With r²SCAN+D3(BJ)-ATM, we obtain for Mg_V[0] (site 4 of 4) in V4MgO8 [Pm] (26-atom simulation cell) a near-Fermi-level density of states (DOS, window half-width ≈ 0.4 eV) of 0.314 states/eV per atom, an electron spin polarization in an energy window around E_F of 99.99 %, a net spin magnetization integrated over the cell of 9 μB and a largest local spin magnetic moment μ_spin of 1.297 μB.
Calculations on V_Ta[0] (next to 2 Au and 12 Ta) in Au2Ta3 [I4/mmm] (25-site supercell, μ_Ta at the Ta-rich limit) with r²SCAN yield a formation energy of 3.21 eV.
Calculations on Sc_Sr in RhRuSr2O6 [R-3] (substituted fraction x = 1/6) with MACE-MPA-0 (machine-learned potential) yield a ΔE_sub of -1.36 eV.
With HSE, we obtain for Co3Zn [P-6m2] a formation energy of -0.05 eV/atom.
Calculations on an isolated sheet of Ni2TaTe3 [P21/m] (1L nanosheet) with r²SCAN+rVV10 yield a near-Fermi-level density of states (DOS, window half-width ≈ 0.2 eV) of 0.390 states/eV per atom.
Calculations on Cu2CoCrO4 [C2/m] with r²SCAN yield a largest local spin magnetic moment μ_spin of 2.512 μB.
With PET-OMAD-S (machine-learned potential), we obtain for Lu_Sc (next to 2 Cu and 10 Si) in CuSc2Si3 [Fmmm] (substituted fraction x = 1/12) a ΔE_sub of 0.08 eV.
Calculations on CuSrAsF (1 0 0) [P4/nmm] (d_slab = 10.2 Å) with r²SCAN yield a mean nearest-neighbor separation of 2.377 angstrom, a z_max − z_min of the slab's atomic positions of 8.488 angstrom and a shortest interatomic distance of 2.257 angstrom.